compound; space group; theory; result
Ag₂CuSnS₄; I4̄; r2SCAN meta-GGA; stiffness coefficient c16 -0.6 GPa
PdSi₄P₄; P1; r2SCAN meta-GGA; heat of formation -0.22 eV per atom
SnGeMoO₆; P4₂nm; r2SCAN meta-GGA; "Ge 4p PDOS per atom integrated over occupied states 0.9; occupied Ge 4p band centre relative to the VBM -6.99 eV; Mo 4d PDOS per atom integrated over occupied states 3.8; occupied Mo 4d band centre relative to the VBM -3.99 eV; O 2p PDOS per atom integrated over occupied states 5.0; occupied O 2p band centre relative to the VBM -5.01 eV"
CuZnCl₃; C2/m; r2SCAN+rVV10; "hole effective mass along b 1.6 m₀; hole effective mass perpendicular to the bc plane 35 m₀"
Ag₂CoSn₃Se₈; R3̄m; r2SCAN meta-GGA; "Sn 5p PDOS per atom integrated over occupied states 2.0; Se 4p PDOS per atom integrated over occupied states 4.5; barycentre of the filled part of the Se 4p band referenced to the Fermi energy -3.29 eV"
Ca₂Au₄Al₅; Fmmm; r2SCAN meta-GGA; "V_zz(Ca) 2.82 ×10²¹ V/m²; Ca quadrupolar asymmetry parameter η_Q 0.38; magnitude of e²qQ/h at the Ca site 2.78 MHz; frequency of the uppermost Ca NQR line 0.587 MHz"
Sc3SnO; P4/mbm; r2SCAN meta-GGA; incompressibility 103 GPa
Li₂MnPtO₆; C2; r2SCAN meta-GGA; "magnitude of the Mn spin magnetic moment with spin-orbit coupling 2.33 Bohr magnetons; magnitude of the Pt spin magnetic moment with spin-orbit coupling 0.43 Bohr magnetons; magnitude of the O spin magnetic moment with spin-orbit coupling 0.15 Bohr magnetons; net spin magnetisation including spin-orbit coupling 1.14 μB per formula unit"